{"compound": "2H-MoS2", "system": "Re at the Mo position (Re_Mo), net spin 0 μB at charge +1 and 1 μB at charge 0", "method": "DFT-HSE06", "configuration coordinate displacement ΔQ for the +1/0 transition [amu^½ Å]": 2.41, "largest single-atom relaxation between charge states +1 and 0 [Å]": 0.13}